First-principles data

Within PBEsol on r²SCAN+rVV10 geometries, a slab model of the monoclinic ZrO2 (100) surface (P21/c, free-standing, 6 cation layers) (with 2 NH3 taken up on each face per 28 Å² cell) (remark: not checked against measurements; sensitive to the arrangement of H) is found to have a magnitude of the difference between its faces' vacuum levels of 0.00 eV.
Within PBEsol on r²SCAN+rVV10 geometries, an unsupported 5-cation-layer Hf0.5Zr0.5O2 (211) slab cleaved from the antipolar Pbca phase (indexed on a 10.0 × 5.2 × 5.1 Å cell, Hf and Zr in alternate planes, with 4 H2O taken up on each face per 90 Å² cell) (remark: not checked against measurements; sensitive to the arrangement of H) is found to have a magnitude of the difference between its faces' vacuum levels of 0.34 eV.
a freestanding HfO2 membrane with (112) faces and 8 cation layers, derived from the tetragonal P42/nmc polymorph (indexed on a 3.6 × 3.6 × 5.2 Å cell, with 3 H2O taken up on each face per 36 Å² cell) was studied in r²SCAN on r²SCAN+rVV10 geometries (remark: not checked against measurements; it may have no barrier to the lower form; some molecules are loosely bound and turn easily; sensitive to the arrangement of H; only metastable), where its magnitude of the difference between its faces' vacuum levels equals 0.00 eV.